According to GFN1-xTB (tight binding), a sheet of W2S3Se (+1% biaxial strain in its plane) has an electron effective mass of 0.39 m0.